DFT results

When a Si atom (in C6H14NSi; bonded to N and 2 C, and to O of the surface) of the adsorbed product of the step O-H* + SiMe3(NC4H8) → O-SiMe2(NC4H8)* + CH4 on OH-terminated amorphous SiO$_{2}$ (4.1 OH nm⁻²) (coverage = 0.69/nm2) is calculated with HSE06 ΔSCF on r2SCAN+rVV10 geometries (remark: not checked against measurements; one small patch, and a learned potential made the glass; the surface is metastable, as it has a lower form; the product may have lower forms), the core-level Si 2p3/2 binding-energy shift (relative to Si bonded to N and 3 C in gaseous SiMe3(NC4H8)) is 1.33 eV.